Calculated properties

We ran r²SCAN on Al on C's site next to O on C's site in C (space group Fd-3m) (charge -1, Cs symmetry) and found that its mean O–C distance (defect O to 2 C neighbours) is 1.399 Å and its net integrated spin magnetization is 0 Bohr magnetons.
When a Zn atom (bonded to 5 O; 3.05 Å from the defect) at an O vacancy (charge +2; the missing O was bonded to 1 In and 2 Ga; nearest metals In at 2.2 Å, Ga at 2.4 Å, Ga at 2.8 Å, Ga at 2.9 Å and Zn at 3.0 Å) in amorphous In-Ga-Zn-O (In:Ga:Zn = 1:3:2) is calculated with r²SCAN (remark: not checked against measurements; a learned potential made the glass; without the cell's charged background, about 0.2 eV higher per unit of positive charge; with the core hole its sign may differ), the Zn 1s binding energy shift without final-state effects, relative to the Zn average in the defect-free film is -0.06 eV and the Zn 1s binding energy shift in the initial-state approximation, relative to the same atom without the defect is 0.17 eV.
We ran GGA-PBEsol on the band of the C-C stretch of CH bonded to two C and Ru (mixed with the skeletal bend at Ru bonded to two C and 9 Ru; bend of CH bonded to two C and Ru; the 3rd highest in wavenumber of 4 such; one mode per cell) at the reacting site after the step C5H5* → C5H4* + H* (earlier: Cp is adsorbed alone) on clean Ru(0001) surface (1.0 nm² cell) (remark: such values missed their lab check in r2SCAN+rVV10; the product may have lower forms) and found that its ν̃_harm is 986 cm⁻¹.
When an intermediate of the gas-phase reaction Hf(CH3O)3Cp + Si(OH)3(Si(OH)3) → Hf(Si(OH)3)(CH3O)2Cp + Si(OH)3(OCH3) (singlet, whose only reacting bonds are the old Hf-O and the new Si-O; second reactant: a molecular model of an oxygen vacancy, which is an Si-Si bond; surface modeled: silica) is calculated with ωB97X-D3(BJ), the d(Hf–O) for the bond broken by the reaction is 2.38 Å, the Mayer bond order of the Hf–O bond broken in the reaction is 0.27, the internuclear distance R(Si-Si) of the bond that undergoes scission is 3.57 Å, the Mayer bond index of the scissile Si–Si bond is 0.00, the Hf–Si distance (bond formed in the reaction) is 3.55 Å and the Mayer bond order of the new Hf–Si bond made by the reaction is 0.08.
We ran r2SCAN on r2SCAN+rVV10 geometries on a freestanding (0001)-oriented film of wurtzite AlN (P63mc, 7 cation layers thick) (2×2 cell, with 3 × (OH⁻ added on the positive face and H⁺ added on the negative face), doped with 1 Lu for Al per 33 Å² cell, dopants in the middle layers) (remark: not checked against measurements; sensitive to the arrangement of H; its sign can depend on which middle layer the dopants took) and found that its doping-induced shift of the vacuum level at the positive polar face relative to that at the negative polar face is -0.15 eV.
When a periodically ordered alloy containing 1 C_N per 8 N lattice sites in titanium nitride (space group Fm-3m) (neutral Ti8N7C cell of symmetry Fm-3m, in tension along [100], other stresses relaxed) is calculated with r²SCAN, the tensile Cauchy stress σ at a strain of 15% is 31.6 GPa, the tensile Cauchy stress σ at a strain of 17.5% is 31.2 GPa and the tensile Cauchy stress σ at a strain of 20% is 30.2 GPa.
We ran r²SCAN on Mg at the Σ13 (510) symmetric tilt boundary with a [001] tilt axis in bcc molybdenum (substituting for Mo, 1.32 solute atoms per nm²) and found that its min. Mg-Mo interatomic distance, d$_{min}$ is 3.00 Å, its Bader-analysis charge state of the magnesium solute (negative = electrons gained) is 1.56 e and its normal expansion relative to the clean grain boundary is 0.06 Å.
When gaseous InHI2 (name: hydridodiiodoindium) is calculated with G0W0@ωB97X-D3(BJ)//ωB97X-D3(BJ) (remark: not checked against measurements), the binding energy of occupied level 8 counted down from the HOMO, degenerate levels counted once is 21.2 eV and the binding energy of occupied level 9 counted down from the HOMO, degenerate levels counted once is 25.7 eV.
We ran HSE06 on r2SCAN geometries on an O atom (bonded to 1 In and 2 Ga; 2.51 Å from the defect) at an O vacancy holding two H (charge 0; as two H on metals; the missing O was bonded to 2 Ga and 1 Zn; nearest metals Ga at 1.8 Å, Ga at 2.4 Å, Zn at 2.6 Å, Ga at 3.0 Å and Ga at 3.6 Å) in amorphous In-Ga-Zn-O (In:Ga:Zn = 1:4:1) (remark: such values missed their lab check; a learned potential made the glass; includes a lasting rearrangement of the glass) and found that its ¹⁷O quadrupolar coupling constant C_Q is 4.98 MHz.
When the reaction AlH(CH3)2* → AlH(CH3)* + CH3* on Al-terminated θ-CuAl2(001) precovered with 2.2 dmap per nm² (1.83 nm² cell, dmap: 1-dimethylamino-2-propoxide) is calculated with rev-vdW-DF2 (remark: the surface itself rearranges; the layer rearranges into a higher form than its reference, and a lower one may exist), the length of the breaking Al-C bond in the transition state is 2.50 Å, the imaginary frequency of the transition state (magnitude, rigid slab) is 153 cm⁻¹, the net Bader charge of the adsorbate at the transition state is -1.36 e and the ZPE difference between transition state and initial state is -0.06 eV.
We ran r2SCAN with HSE06 band edges on Ga on Al's site in rhombohedral LaAlO3 (space group R-3c) (with the pure elements as reservoirs) (remark: not checked against measurements) and found that its defect formation enthalpy with the Fermi energy at midgap is 3.37 eV and its defect charge state q (E$_{F}$ at midgap) is 0.00 e.
When the reaction Rh(EtCp)(cod)* → Rh(cyclo[C(CHCH3)CHCHCHCH])(cod)* + H* on Rh(111) (cod: 1,5-cyclooctadiene) is calculated with harmonic transition-state theory on rev-vdW-DF2 (remark: this method missed its lab check on barriers; an adsorbate's ring lies on the surface, and has nearly left its metal), the log10(k$_{rev}$/s⁻¹) at 300 °C, per site at unit coverages is -5.6.